PbIBr [Pnma]; rev-vdW-DF2; density: 6.78 g/cm³; energy above competing phases: 2 meV/atom
SbSBr [P21/m]; r2SCAN+D4; density: 4.44 g/cm³; vs measured: SbSBr (Pnma): density 4.94 g/cm³ (298 K, X-ray)